Simulation summary

With PBE, we obtain for Cs3Cu2AuZr3N6 (#21) (remark: doubtful: the cell and its end members may not have kept one structure) a mixing enthalpy with respect to P-4m2 CsCuZrN2 and P-4m2 CsAuZrN2 of -5.883 meV/atom.